First-principles data

Formula, System, Method, Average distance between the defect Mg atom and 3 neighboring C atoms [angstrom]
4H-silicon carbide, "magnesium–silicon defect pair (Mg_Si–Si_C), 4H polytype, charge -1, C3v symmetry", HSE06 at r²SCAN's lattice, 2.033